First-principles data

compound; symmetry; functional; remark; result; observed
Rb2Fe4O9; R-3m; r2SCAN meta-GGA; the magnetic order is undecided; total magnetic moment per atom 0.13 μ_B/atom; -
MgMn2P2; P-3m1; HSE06+D3; -; total magnetic moment per atom 0.00 μ_B/atom; -
LuAsO4; I41/amd; r2SCANh; -; computed Eg 5.80 eV; -
BeTe; F-43m; r2SCAN meta-GGA; -; "calculated density 4.99 g/cm^3; formation energy ΔEcp relative to the most competing phases -465 meV per atom"; density 5.09 g/cm³ (zincblende, calculated density)